Calculated properties

Task: estimate the GGA-PBE result for the (010) surface of Cd5Se2Te3 (space group Cm) (6.9 Å film).
Answer: surface energy σ 0.24 J m-2

Task: estimate the GGA-PBE result for Si2GeC (space group P-4m2, no. 115) (remark: doubtful: the cell and its end members may not have kept one structure).
Answer: mixing enthalpy with respect to F-43m SiGe and F-43m SiC 428.1 meV per atom